Computed values

- NbAsO5 (P4/n, no. 85), Zr(Nb), 1 in 4: DFT-r2SCAN M_tot per cell 1 μ_B, maximum spin magnetic moment on a single atom 0.626 μ_B
- ordered AlTe0.5Se0.5 (P3m1, no. 156), Zn(Al) (site 2 of 4), 1 in 16: mTASK (remark: doubtful: the moment doesn't fit the electron count, so bands are partly filled on this k-mesh) M_tot per cell 0.784 μ_B, maximum spin magnetic moment on a single atom 0.054 μ_B
- Al2Ga6P7Sb (P1, no. 1), neutral V(P) (site 5 of 7), 32-atom cell: DFT-r2SCAN M_tot per cell 1 μ_B, maximum spin magnetic moment on a single atom 0.121 μ_B
- Mo3WS2Se6 (Pmm2, no. 25), Fe(Mo) (site 2 of 3), 1 in 6: DFT-PBEsol M_tot per cell 2 μ_B, maximum spin magnetic moment on a single atom 2.074 μ_B
- Sr2SnO4 (Cmce), Cu substituting for Sn, 1 in 4: rVV10+U M_tot per cell 1 μ_B, maximum spin magnetic moment on a single atom 0.504 μ_B
- La5Ru3Al2 (I213), Fe substituting for Ru, 1 in 12: r2SCAN+rVV10 (remark: doubtful: the moment doesn't fit the electron count, so bands are partly filled on this k-mesh) M_tot per cell 2.183 μ_B, maximum spin magnetic moment on a single atom 2.271 μ_B
- SnGe14Si (R3m), neutral H interstitial, 48-atom cell: DFT-HSE06 (remark: doubtful) M_tot per cell 0.500 μ_B, maximum spin magnetic moment on a single atom 0.040 μ_B
- Ti3VTe8 (R-3m), neutral N interstitial, 24-atom cell: HSE06+D3(BJ) M_tot per cell 3.261 μ_B, maximum spin magnetic moment on a single atom 1.897 μ_B
- PbSe2 (I4/mcm, no. 140), Mn(Pb), 1 in 8: DFT-PBEsol M_tot per cell 5.002 μ_B, maximum spin magnetic moment on a single atom 4.160 μ_B
- ZnP2O4H4 (Pmma, no. 51), neutral V(Zn), 44-atom cell: optB88-vdW M_tot per cell 1.996 μ_B, maximum spin magnetic moment on a single atom 0.342 μ_B
- SnTlCl3 (R3c, no. 161), Ga(Sn), 1 in 6: DFT-PBEsol (remark: doubtful: the moment doesn't fit the electron count, so bands are partly filled on this k-mesh) M_tot per cell 0.556 μ_B, maximum spin magnetic moment on a single atom 0.167 μ_B
- Cu4PtIr3 (C2/m, no. 12), Mn(Cu) (next to 6 Cu and 6 Ir), 1 in 16: DFT-r2SCAN (remark: doubtful) M_tot per cell 1.183 μ_B
- Ruddlesden-Popper Ba2ZrO4 (I4/mmm), Ta substituting for Zr, 1 in 5: OFR2 (remark: doubtful) M_tot per cell 0.107 μ_B, maximum spin magnetic moment on a single atom 0.034 μ_B
- UBaSi2O8 (Cmcm, no. 63), neutral Si(i), 24-atom cell: BLYP+U+D3(BJ)-ATM (remark: doubtful) M_tot per cell 2 μ_B
- InVO4 (Pnc2), neutral In-on-V antisite, 24-atom cell: MN15-L M_tot per cell 2 μ_B, maximum spin magnetic moment on a single atom 0.292 μ_B
- Ge3N4 (I4_1/amd, no. 141), Mn(Ge) (6-fold site), 1 in 12: PBEsol+U M_tot per cell 3.001 μ_B, maximum spin magnetic moment on a single atom 3.196 μ_B